Calculated properties

r2SCAN+U predicts that CaCu3Ni4O12 in Im-3 has an absorption of a small sphere in water (400 to 700 nm) of 21 μm²/μm³ and an absorption of a small sphere in water (700 to 1350 nm) of 11 μm²/μm³.
DFT (r2SCAN) gives Pd2RhGe in Fmmm an absorption of a small sphere in water (400 to 700 nm) of 13 μm²/μm³ and an absorption of a small sphere in water (700 to 1350 nm) of 3.9 μm²/μm³.
DFT (r2SCAN) predicts that Ti4Ir5Ga in P4/mmm has an absorption of a small sphere in water (400 to 700 nm) of 8.9 μm²/μm³ and an absorption of a small sphere in water (700 to 1350 nm) of 5.1 μm²/μm³.
DFT (r2SCAN) gives ScCu₆Au₆ in Immm, no. 71 an absorption of a small sphere in water (400 to 700 nm) of 19 μm²/μm³ and an absorption of a small sphere in water (700 to 1350 nm) of 3.4 μm²/μm³.
DFT (r2SCAN) predicts that TiZn₂Ga in P4/mmm, no. 123 has an absorption of a small sphere in water (400 to 700 nm) of 14 μm²/μm³ and an absorption of a small sphere in water (700 to 1350 nm) of 6.5 μm²/μm³.
DFT (r2SCAN) gives Nb4Ga2CN in P-3m1 an absorption of a small sphere in water (400 to 700 nm) of 11 μm²/μm³ and an absorption of a small sphere in water (700 to 1350 nm) of 4.2 μm²/μm³.
DFT (r2SCAN) predicts that Cu₂Ag in I4/mmm, no. 139 has an absorption of a small sphere in water (400 to 700 nm) of 30 μm²/μm³ and an absorption of a small sphere in water (700 to 1350 nm) of 1.1 μm²/μm³.
DFT (r2SCAN) predicts that Ni3Cu in P63/mmc has an absorption of a small sphere in water (400 to 700 nm) of 17 μm²/μm³ and an absorption of a small sphere in water (700 to 1350 nm) of 3.7 μm²/μm³.